Calculated properties

Crystal & Space group & Case & Theory & Remark & Result \\
\hline
interface-adjacent O interstitial in the SiO$_{2}$/GaN(1-100) heterostructure & - & 5.4 Å into the GaN from interface 1, bonded to 4 Ga at charge +2, bonded to 1 Ga + 1 N at charge 0 & hybrid DFT (HSE06) & one site in one model; includes a wider rearrangement of the stack; the defect moves or rebonds away from this site; this method missed its lab check; includes rebonding & ε$_{vert}$(0→+1) − E$_{VBM}$(GaN) -0.26 eV; ionic relaxation energy in charge state +1 after a vertical transition from charge state 0 1.67 eV; mass-weighted displacement ΔQ between charge states +1 and 0 12.0 amu^½ Å \\
clean β-Mo$_{2}$N(001) surface & - & etch step *NH2 + *NH → *N + NH3(g) (NH3 forming from NH2 and a neighbouring NH; once the site has reacted with 3 HBr), 1.44 nm² cell & transition-state theory on r2SCAN+rVV10 & not checked against measurements; other bonds change too; r2SCAN+rVV10's magnetism here may be an artefact; the initial surface may have a lower form; the surface is metastable, as it has a lower form & log10[k(25 °C)/s⁻¹] for crossing the barrier -15.4; log10[k(250 °C)/s⁻¹] for crossing the barrier -3.1; log10[k(600 °C)/s⁻¹] for crossing the barrier 3.6 \\
AlCl2(H2O)–NH2 + H3O⁺(aq) (Al–N acid hydrolysis, AlN cluster model) & - & 3 additional explicit water molecules, 1 M etchant, hydrolysis & PBE0-D3(BJ)/SMD//B3LYP-D4 & this method missed its lab check; includes the metal's uptake of water; the metal may hold too few waters & G$_{rel}$ of the reactant complex (RC) at 25 °C, with the infinitely separated reactants set to zero -11.2 kJ/mol; relative free energy of the transition state with respect to the separated reactants, Al-N scission and H transfer at 25 °C 46.3 kJ/mol; G$_{rel}$ of the product complex (25 °C, reference: infinitely separated reactants) -20.4 kJ/mol \\
substrate-free cubic CeO$_{2}$ film (Fm-3m fluorite phase, (111) orientation, 6 cation layers) & - & 1×2 cell, bare, doped with 1 Hf for Ce per 102 Å² cell, dopants in the outermost cation layer & one-shot HSE06 on r2SCAN+rVV10 orbitals and geometries & not checked against measurements; one-shot gaps come out too wide in this compound; the k-mesh can miss a band edge & electron affinity (EA) at the face closest to the dopants 2.79 eV; electron affinity (EA) at the face farther from the dopants 2.76 eV; calculated VBM–CBM gap (counting any surface states) 4.25 eV \\
initially clean Cu(110) with 8.4 S atoms added per nm² & - & recoil ejection of S from the surface, kick along the outward normal to the S atom, which has 4 S-Cu bonds to the surface and is outermost, 0.72 nm² cell at 0 K, one trajectory after a recoil of 6.292 eV & r2SCAN molecular dynamics & - & F$_{restoring}$ on S at t = 8.74 fs 1.92 eV/Å; F$_{restoring}$ on S at t = 18.4 fs 2.55 eV/Å; F$_{restoring}$ on S at t = 27.53 fs 2.35 eV/Å; F$_{restoring}$ on S at t = 40.1 fs 1.73 eV/Å; F$_{restoring}$ on S at t = 54.72 fs 1.48 eV/Å; F$_{restoring}$ on S at t = 75.26 fs 1.02 eV/Å \\
dissociation of cyclo[C(CHCO)CHCHCHCH]* into cyclo[C(CH)CHCHCHCH]* and CO* on Rh(100) & - & - & harmonic transition-state theory on r2SCAN+rVV10//rev-vdW-DF2 & the same calculation in rev-vdW-DF2 missed its lab check on barriers & log10 k$_{fwd}$ (s⁻¹) at 200 °C 7.4; log10 k$_{fwd}$ (s⁻¹) at 300 °C 8.5; log10 k$_{fwd}$ (s⁻¹) at 400 °C 9.3; log10 of the site-normalized backward rate constant in s⁻¹ at unit coverages, 300 °C 2.7 \\
single Co adatom on Mo(110) with 0.25 ML Ga substituted into the top layer & - & - & r2SCAN+rVV10 & not checked against measurements; the added element's arrangement is assumed & hopping barrier along the easiest diffusion direction 0.602 eV; E$_{exch}$, barrier for swapping with a top-layer atom 0.830 eV \\
In-Ga-Zn oxide (amorphous, 1:2:1 metal atomic ratio) & - & O atom (bonded to 1 In, 1 Ga and 2 Zn; 3.82 Å from the defect) at interstitial H (charge +1; as a hydroxyl; nearest metals Zn at 2.2 Å, Zn at 2.6 Å, Ga at 2.7 Å, Ga at 2.8 Å and In at 2.9 Å) & DFT (r2SCAN) & not checked against measurements; a learned potential made the glass; without the cell's charged background, about 0.2 eV higher per unit of positive charge; with the core hole its sign may differ & initial-state contribution to the O 1s binding energy shift from the average over O atoms in the defect-free film -0.28 eV; initial-state ΔBE(O 1s) vs. the same atom without the defect 0.20 eV \\
atomic H adsorbed on Si-terminated MnP-type RhSi(011) (axes b < a < c) precovered with 12.6 Si per nm² & - & 1.58 nm² cell & RPBE//rev-vdW-DF2 & the same calculation in rev-vdW-DF2 missed its lab check on clean surfaces; the search may have missed a lower arrangement of the layer & formation energy E$_{f}$ with respect to gaseous H$_{2}$ -0.29 eV; adsorption energy difference from the bare surface (positive if weaker) -0.07 eV \\
elementary step Si$_{3}$H$_{8}$* → SiH$_{3}$SiH$_{2}$* + SiH$_{3}$* on NiSi(111) (Ni/Si termination) precovered with 1.3 N,N'-diisopropylacetamidinate per nm² & - & 1.54 nm² cell, iPr-amd: N,N'-diisopropylacetamidinate & r2SCAN+rVV10//rev-vdW-DF2 & the same calculation in rev-vdW-DF2 missed its lab check on clean surfaces' barriers; the layer rearranges into a higher form than its reference, and a lower one may exist; the clean surface's cell may differ in width & change in apparent activation energy relative to the clean surface, both measured from the gas phase -0.07 eV \\
CH$_{3}$CH$_{2}$O on CH$_{3}$-precovered Ru(0001) (5.9 CH$_{3}$/nm²) & - & 1.02 nm² cell & optB88-vdW//rev-vdW-DF2 & the same calculation in rev-vdW-DF2 missed its lab check on clean surfaces & formation energy w.r.t. CH$_{4}$(g) + H$_{2}$O(g) + H$_{2}$(g) 0.76 eV; adsorption energy difference from the bare surface (positive if weaker) 0.14 eV \\
Si(111) surface with each topmost Si atom bonded to one H atom & - & etch step (*Si)SiI3 + HI(g) → *SiH + SiI4(g) (HI breaking the last Si-Si back bond; once the site has reacted with 2 HI), 1.15 nm² cell & r2SCAN+rVV10 & this method missed its lab check on barriers; a lower path may exist; may include the relief of strain in an etched pit; other bonds change too & backward barrier from the surface-bound products 2.40 eV \\
chlorinated α-Al$_{2}$O$_{3}$(0001) surface with 5.1 nm⁻² terminal Cl and 5.1 nm⁻² bridging OH & - & surface Al atom (bonded to 3 O and Cl, and to O of the adsorbate; 1.8 Å below the adsorbate-free surface's top heavy atom) beside the adsorbed product of the step O-H* + AlMe2(OiPr) → O-AlMe(OiPr)* + CH4, coverage 0.73 per nm² & PBEsol ΔSCF on r2SCAN+rVV10 geometries & its lab check passed, but had no case like this; its calibration, in a metal, may not carry over; the product may have lower forms & Al 2p3/2 binding energy (referenced to the vacuum level of the adsorbate-free surface, calibrated to one measured line) 81.32 eV \\
initially bare α-quartz SiO2(0001), closed by siloxane bridges, after replacing 2.8 O per nm² by S & - & 1.44 nm² cell & r2SCAN+rVV10 & - & surface-modification-induced change in vacuum level relative to the electrostatic potential at the slab center -0.10 eV \\
SiH$_{3}$Cl* → SiH$_{3}$* + Cl* over Si-terminated NiSi$_{2}$(111) in the presence of 7.8 CO per nm² & - & 1.15 nm² cell & r2SCAN+rVV10//rev-vdW-DF2 & the same calculation in rev-vdW-DF2 missed its lab check on clean surfaces' barriers; the layer has a lower arrangement that the search missed; the surface itself rearranges; counts from the reactant's rearranged layer; the top may be too high, as its layer is in a higher form than the reactant's; the layer is metastable; it binds differently on the clean surface & change in apparent activation energy relative to the clean surface, both measured from the gas phase 0.61 eV \\
gaseous MoCl4(NH2) & - & name: amidotetrachloromolybdenum & G0W0@ωB97X-D3(BJ)//ωB97X-D3(BJ) & not checked against measurements & negative of the energy of occupied level 7 relative to vacuum, counted from the highest, degenerate levels grouped 11.9 eV; negative of the energy of occupied level 8 relative to vacuum, counted from the highest, degenerate levels grouped 12.3 eV; negative of the energy of occupied level 9 relative to vacuum, counted from the highest, degenerate levels grouped 12.7 eV; negative of the energy of occupied level 10 relative to vacuum, counted from the highest, degenerate levels grouped 12.7 eV; negative of the energy of occupied level 11 relative to vacuum, counted from the highest, degenerate levels grouped 12.9 eV; negative of the energy of occupied level 12 relative to vacuum, counted from the highest, degenerate levels grouped 13.2 eV \\
Mo3Al & Pm-3n & Pd migration by the vacancy mechanism, on Mo's site, paired with a vacancy of Mo & DFT (r2SCAN) & not checked against measurements & solute–vacancy binding energy (positive = attractive) 1.00 eV \\
SiCl$_{4}$* dissociating to SiCl$_{3}$* + Cl* on Co/Si-terminated CoSi(100) at 1.3 iPr-amd/nm² & - & 1.56 nm² cell, iPr-amd: N,N'-diisopropylacetamidinate & harmonic transition-state theory on optB88-vdW//rev-vdW-DF2 & the same calculation in rev-vdW-DF2 missed its lab check on clean surfaces' barriers; any barrier to entering the layer is left out; DFT didn't follow the whole path; may be too fast, as any rise to the separated fragments isn't counted & common logarithm of the reaction probability per surface collision from the gas phase at 300 °C, layer blocking not included -2.7 \\
gallium(III) nitride (GaN) & - & H interstitial adjacent to Ga-site Li, charge 0, spin 1/2, about Cs symmetry, nucleus: Ga with 4 N at 1.94 to 1.95 Å, 3.53 Å from the atom with the most spin & hybrid DFT (HSE06) & the isotropic part lacks core polarization & Fermi contact term for ⁶⁹Ga -12.2 MHz; ⁶⁹Ga anisotropic hyperfine parameter b (A∥ = a + 2b) 0.47 MHz \\
F-terminated m-HfO$_{2}$(-111) (18.3 F nm⁻²) & - & N atom (bonded to 2 C and Si) of intact adsorbed SiH(NMe2)3, coverage 0.76 per nm² & r2SCAN on r2SCAN+rVV10 geometries & the surface is metastable, as it has a lower form; a bond of the surface opens & ground-state Bader charge of N -1.57 e; Q$_{Bader}$ of N (final state, incl. core-hole charge) -1.33 e; number of electrons gained by the adsorbate on core-hole formation from Bader analysis, which overestimates the charge transfer 0.10 \\
4H-silicon carbide & - & Ag interstitial, 4H polytype, charge 0, spin 1/2, about Cs symmetry, nucleus: C with 3 Si at 1.77 to 1.85 Å and 1 Ag at 2.00 Å, 3.34 Å from the atom with the most spin & hybrid DFT (HSE06) & this charge is never the stable one & ¹³C hyperfine A-tensor eigenvalue closest to zero 0.94 MHz; ¹³C hyperfine principal value A$_{2}$ (intermediate in magnitude) 0.96 MHz; ¹³C hyperfine principal value A$_{zz}$ (largest in magnitude) 18.6 MHz; part of the ¹³C hyperfine constant a$_{iso}$ due to core-electron spin polarization -6.89 MHz \\
CoSi2 & Fm-3m & added C atom, having taken the site of one Co, which it pushed off & DFT (r2SCAN) & another form may be the real one; probably only metastable against splitting into two defects & distance from the C defect atom to the nearest Co site of the perfect lattice 0.62 Å \\
Si–H oxidation in SiH(SiH$_{3}$)(OH)–H (Si cluster model) by CH3CO3H(aq) & - & 3 further explicit waters, etchant at 1 mol/L, multistep oxidation & PBE0-D3(BJ)/SMD//B3LYP-D4 & this method missed its lab check & G$_{rel}$ of the reactant complex (RC) at 25 °C, with the infinitely separated reactants set to zero 14.6 kJ/mol; Gibbs energy change from the separated reactants to the first intermediate (adduct) at 25 °C 68.8 kJ/mol; Gibbs free energy of TS2 (2 H transfers) relative to the separated reactants at 25 °C 70.4 kJ/mol; relative Gibbs energy of the adduct INT2 (25 °C, separated reactants as zero) 33.0 kJ/mol; Gibbs energy of the third transition state relative to the separated reactants (H-O forms, Si-H breaks, O-O breaks and 3 H transfers, 25 °C) 81.3 kJ/mol; G$_{rel}$ of the product complex (25 °C, reference: infinitely separated reactants) -425.9 kJ/mol \\
aluminum nitride (AlN) & - & Al-site Ti adjacent to Al-site Hf, charge +1, spin 1/2, about Cs symmetry, nucleus: N with 2 Al at 1.88 Å, 1 Hf at 2.01 Å and 1 Ti at 2.08 Å, 2.08 Å from the atom with the most spin & PBEsol on HSE06 geometries & - & a$_{iso}$(¹⁴N) -3.61 MHz; dipolar hyperfine coupling T of ¹⁴N (A∥ = A$_{iso}$ + 2T) 1.67 MHz; ¹⁴N quadrupole coupling constant e²qQ/h -1.12 MHz; atomic spin population (Voronoi partitioning) 0.051 electrons \\
regular O atom near the interface of SiO2 on the polar faces of 4H-SiC & - & 0.9 Å into the amorphous SiO2 from interface 1, the Si face, (0001), of 4H-SiC against SiO2, total charge +1, reaction: H in a bond of the channel → H on the interface's O & DFT (r2SCAN) & one path at one site in one model; the reactants have a lower arrangement; only H's modes are counted; not checked against measurements & zero-point energy of the transition state minus that of the reactant state, with hydrogen -0.111 eV; zero-point energy of the transition state minus that of the reactant state, with deuterium -0.079 eV; ΔZPE‡_rev (H) -0.157 eV; zero-point energy correction to the reverse barrier for deuterium -0.111 eV; ZPE correction to the reaction energy (H) 0.046 eV; zero-point energy correction to the reaction energy, with deuterium 0.033 eV \\
protonolysis reaction Co(CH$_{2}$CHCH$_{2}$)(CO)$_{3}$ + CH$_{3}$CH(CH$_{3}$)OH → Co(CH$_{3}$CH(CH$_{3}$)O)(CO)$_{3}$ + CH$_{3}$CHCH$_{2}$ in the gas phase & - & - & ωB97X-D3(BJ) & - & r(Co–O) for the bond formed in the first product 1.79 Å; Mayer bond index for the Co-O bond formed in the first product 0.86; Hirshfeld charge of Co in the first product 0.11 e; H-C distance (new bond, second product) 1.10 Å; MBO of the newly formed H–C bond in product 2 0.96 \\
reaction Ti(cyclo[CCHCHCHCH])(CH3)2(Cp)* → Ti(CH3)2(Cp)* + cyclo[CCHCHCHCH]* on Si-terminated C49-TiSi2(021) (axes a < c < b) & - & - & RPBE//rev-vdW-DF2 & this method puts whole depositions too far uphill & ΔE$_{r}$ (each adsorbed species calculated separately) 0.44 eV \\
(0001) surface of β-Si$_{3}$N$_{4}$ bearing 6.0 F and 6.0 NH per nm² & - & one impact of a neutral 50 eV Ar atom, incident along the normal, on a line that passes 0.15 Å from H 0.7 Å above the top and 0.52 Å from N 0.2 Å below the top, slab at 0 K, depths below the host's highest atom, negative above it & r2SCAN molecular dynamics & one trajectory, not a mean & projectile depth in the 24.1 fs snapshot -0.48 Å; projectile depth in the 31.7 fs snapshot 0.12 Å; projectile depth in the 76.2 fs snapshot 0.96 Å; projectile depth in the 139 fs snapshot -0.59 Å; projectile depth in the 185.4 fs snapshot -2.45 Å; projectile depth in the 212.6 fs snapshot -3.66 Å \\
Ge(111) surface with each topmost Ge atom bonded to one H atom & - & etch step (*Ge)GeH(OH)2 + H2O(g) → *GeH + GeH(OH)3(g) (H2O breaking the last Ge-Ge back bond), 1.25 nm² cell & r2SCAN+rVV10 & so low a frequency is only rough & TS imaginary frequency (lower bound) 120 cm^-1 \\
zinc(II) selenide (ZnSe) & - & H interstitial adjacent to Zn-site In, charge 0 & DFT (r2SCAN) & - & Se Bader charge (mean of 3 atoms, 2.7 Å from defect centre) -0.81 e; Zn Bader charge (mean of 3 atoms, 2.9 Å from defect centre) 0.83 e; Se Bader charge (mean of 3 atoms, 3.5 Å from defect centre) -0.79 e; atoms-in-molecules (AIM) charge of one selenium atom 3.7 Å from the defect's center -0.81 e; Zn Bader charge (mean of 4 atoms, 4.4 Å from defect centre) 0.80 e; Se Bader charge (mean of 2 atoms, 4.7 Å from defect centre) -0.80 e \\
indium gallium oxide (amorphous, 1 In per 1 Ga) & - & O atom (neighbours Ga at 1.85 Å (which has 4 O), In at 2.15 Å (5 O), In at 2.22 Å (6 O), In at 2.23 Å (5 O); 1.47 Å from the defect) at an O vacancy (charge +2; the missing O was bonded to 3 In and 1 Ga; nearest metals In at 2.0 Å, In at 2.1 Å, Ga at 2.3 Å, In at 2.5 Å and Ga at 3.3 Å), 1 eV broadening, energy scale calibrated to ZnO's measured peak & r2SCAN with a full core hole & not checked against measurements; a learned potential made the glass & O K-edge XAS peak cross-section (1st of 3 peaks) 1.20 Mb; σ$_{abs}$ at O K-edge peak 2 of 3 0.84 Mb; absolute height of the 3rd of 3 oxygen K-edge absorption peaks 0.56 Mb \\
lone Ta ad-atom on Nb(100) & - & - & r2SCAN+rVV10 & - & nearest-neighbour distance to Nb at the saddle point for the most facile hop 2.56 Å; saddle-point height over the outermost atom of the clean surface, lowest-energy hopping path 1.30 Å; Bader charge at the transition state of the lowest-barrier hop -0.45 e; absolute Hirshfeld spin moment of the adatom at the saddle point of the easiest hop 0.00 μB \\